First-principles data

We ran HSE06 on r2SCAN geometries on an O atom (neighbours Ga at 1.82 Å (which has 4 O), Zn at 2.04 Å (5 O), In at 2.20 Å (5 O), Zn at 2.23 Å (3 O); 2.74 Å from the defect) at interstitial H (charge -1; as H on metal; nearest metals Zn at 1.6 Å, Zn at 2.0 Å, Zn at 2.6 Å, Ga at 3.1 Å and Ga at 3.2 Å) in InGaZnO4 in a low-density amorphous state at 5.53 g/cm³ (remark: such values missed their lab check; a learned potential made the glass; usually not the lowest form at this charge) and found that its quadrupole coupling C_Q of ¹⁷O is -4.43 MHz and its field-gradient asymmetry η is 0.78.